According to r2SCAN+rVV10, the band of the C-H stretch of CH2 bonded to two C (the higher in wavenumber of 2 such; one mode per cell) at the reacting site after the step Ru(chd)(CO)3 → Ru(chd)(CO)2* + CO (chd = 1,3-cyclohexadiene) on α-cristobalite SiO2(101) with 4.9 single silanols per nm² (1.6 nm² cell) (remark: such values missed their lab check in r2SCAN+rVV10; the product may have lower forms) has a harmonic wavenumber of 3047 cm-1, an anharmonic wavenumber (Morse estimate) of 2912 cm-1 and a harmonic wavenumber with D in place of H of 2255 cm-1.
At the GGA-PBEsol level, the band of the free N-H stretch of hydrogen-bonded NH2 bonded to Si (the higher in wavenumber of 2 such; one mode per cell) at the reacting site after the step N-HfCl(NH2)2* + NH3 → N-Hf(NH2)3* + HCl (earlier: HfCl4 binds at N-H and loses Cl as HCl, then NH3 replaces the grafted group's Cl with NH2, releasing HCl (twice)) on β-Si3N4(0001) with surface densities of 6.0 nm⁻² for NH2 and 6.0 nm⁻² for NH (1.5 nm² cell) (remark: such values missed their lab check in r2SCAN+rVV10; the product may have lower forms) shows a harmonic wavenumber of 3448 cm-1.
According to r2SCAN+rVV10, the band of the Ga-O stretch of OH bonded to Ga (the higher in wavenumber of 2 such; one mode per cell) at the reacting site before the step O-H* + HfCl4 → O-HfCl3* + HCl on amorphous InGaZnO4 with 6.9 OH per nm² (1.2 nm² cell) (remark: such values missed their lab check in r2SCAN+rVV10; one small patch, and a learned potential made the glass) has a harmonic wavenumber of 683 cm-1 and a harmonic wavenumber with D in place of H of 668 cm-1.
At the PBEsol at r2SCAN's lattice level, Si replacing Y adjacent to Hf replacing Y in cubic Y2O3 (space group Ia-3) (charge -2, C1 symmetry, local vibrational mode: the only one found about its light atoms, mainly a stretch of O-Si) (remark: its lab check passed, but had no case like this) shows a harmonic wavenumber of 637 cm-1.
According to rev-vdW-DF2, the band of the rock of GeH3 bonded to Ge (2 modes per cell) at the reacting site after the step Ge2H6(g) → Ge2H5* + H* (at the two atoms of one dimer (bare Ge and bare Ge)) on Si(001)-(2×1) surface terminated with hydrogen except at the reaction site (2.4 nm² cell) (remark: the product may have lower forms) has a harmonic wavenumber (intensity-weighted mean) of 441 cm-1.
At the rev-vdW-DF2 level, the band of the bend of OH bonded to two Hf (the 2nd highest in wavenumber of 5 such; 4 modes per cell) at the reacting site before the step O-H* + HfCl4 → O-HfCl3* + HCl on hydroxylated m-HfO2(001) surface at a bridging OH coverage of 7.6 nm⁻² (1.1 nm² cell) (remark: such values missed their lab check in r2SCAN+rVV10) shows a harmonic wavenumber (intensity-weighted mean) of 692 cm-1.
According to rev-vdW-DF2, the band of the in-plane vibration of H bonded to three Ru (2 modes per cell) at the reacting site after the step Et* → CH2=CH2* + H* (earlier: Et is adsorbed alone) on pristine Ru(0001) (1.0 nm² cell) (remark: such values missed their lab check in r2SCAN+rVV10; the product may have lower forms) has a harmonic wavenumber (intensity-weighted mean) of 822 cm-1.
According to rev-vdW-DF2, the band of the C-H stretch of CH3 bonded to N (the higher in wavenumber of 2 such; 2 modes per cell) at the reacting site before the step NMe2* + H* → HNMe2 (earlier: HNMe2 dissociates at a bond to H) on bare Mo(110) (1.1 nm² cell) (remark: such values missed their lab check in r2SCAN+rVV10) has a harmonic wavenumber (intensity-weighted mean) of 2896 cm-1.
According to r²SCAN, the H interstitial adjacent to Si replacing Al in zinc-blende AlAs (space group F-43m) (charge 0, C3v symmetry, local vibrational mode: the highest of 2, mainly a stretch of Si-H) has a harmonic wavenumber of 1795 cm-1, a harmonic wavenumber (64-site cell, one k-point) of 1809 cm-1, a harmonic wavenumber (D in place of the defect's H) of 1287 cm-1 and a harmonic wavenumber (³⁰Si in place of ²⁸Si at the defect's Si) of 1793 cm-1.
According to PBEsol at r2SCAN's lattice, La replacing Al adjacent to C replacing Al in sapphire (Al2O3) (charge +2, C1 symmetry, local vibrational mode: the 2nd highest of 3) (remark: its lab check passed, but had no case like this) has a harmonic wavenumber of 1393 cm-1.
According to RPBE at r2SCAN's lattice, La replacing Zr adjacent to C replacing O in m-ZrO2 (charge 0, at a 4-fold site of O, C1 symmetry, local vibrational mode: the 2nd highest of 2, an asymmetric Zr-C-Zr stretch) (remark: its lab check passed, but had no case like this; may lie within the host's longitudinal optical band) has a harmonic wavenumber of 802 cm-1.
At the HSE06 at r2SCAN's lattice level, a native N interstitial adjacent to B replacing Ga in wurtzite GaN (charge -1, Cs symmetry, local vibrational mode: the 2nd highest of 10, shared by the defect's N and B) shows a harmonic wavenumber of 940 cm-1.
At the r²SCAN level, Al on Mg's site next to B on Mg's site in MgO (space group Fm-3m) (charge +1, Cs symmetry, local vibrational mode: the 2nd highest of 3) (remark: its lab check passed, but had no case like this) shows a harmonic wavenumber of 767 cm-1 and a harmonic wavenumber (¹⁰B in place of ¹¹B at the defect's B) of 789 cm-1.
According to r2SCAN+rVV10, the band of the symmetric C-H stretch of CH3 bonded to O (one mode per cell) at the reacting site before the step OMe* → O* + CH3* (earlier: OMe is adsorbed alone) on pristine Rh(111) (1.0 nm² cell) (remark: such values missed their lab check in r2SCAN+rVV10) has a harmonic wavenumber of 2998 cm-1, an anharmonic wavenumber (Morse estimate) of 2866 cm-1 and a harmonic wavenumber with D in place of H of 2143 cm-1.
At the r2SCAN+rVV10 level, the band of the In-O stretch of OH bonded to Hf and In (mixed with the symmetric In-O stretch of OH bonded to three In; one mode per cell) at the reacting site after the step O-H* + HfCl4 → O-HfCl3* + HCl on hydroxylated bixbyite-phase In2O3(111) with 3.4 × 10¹⁴ bridging OH per cm² (1.8 nm² cell) (remark: such values missed their lab check in r2SCAN+rVV10; the product may have lower forms; less sure, as it couples to atoms that were held) shows a harmonic wavenumber of 393 cm-1 and a harmonic wavenumber with D in place of H of 384 cm-1.
At the r²SCAN level, N replacing O adjacent to In replacing Sn in rutile SnO2 (charge +4, C1 symmetry, local vibrational mode: the 4th highest of 4, in a phonon gap) (remark: its lab check passed, but had no case like this; may lie within the host's longitudinal optical band) shows a harmonic wavenumber of 413 cm-1 and a harmonic wavenumber (¹⁵N in place of ¹⁴N at the defect's N) of 410 cm-1.